Simulation summary

CsKPH5 (space group Cm) was studied in PBEsol, where its theoretical smallest valence-to-conduction band gap at the same k-point equals 2.696 eV.

O8 Pt1 S2 (space group C2/m) was studied in r²SCAN, where its theoretical electronic band gap equals 2.14 eV.